First-principles data

Ag₅SbO₅ (#12) by r2SCAN → r²SCAN energy gap without spin-orbit interaction 0.34 eV
Rb₃Tl₃ZnCl₈ (#166) by r²SCAN+rVV10 → average Rb Bader charge 0.86 e, average Tl Bader charge 0.73 e, average Zn Bader charge 1.24 e, average Cl Bader charge -0.75 e
Tl₂TaCl₆ (#12) by HSE06 → calculated direct band gap 1.47 eV
BaEuAg2Se2F2 (P4mm) by r2SCAN → mean atoms-in-molecules (AIM) basin volume for Ag 19.7 Å^3, mean atoms-in-molecules (AIM) basin volume for Ba 24.1 Å^3, mean atoms-in-molecules (AIM) basin volume for Eu 19.4 Å^3, mean atoms-in-molecules (AIM) basin volume for Se 29.0 Å^3, mean atoms-in-molecules (AIM) basin volume for F 14.1 Å^3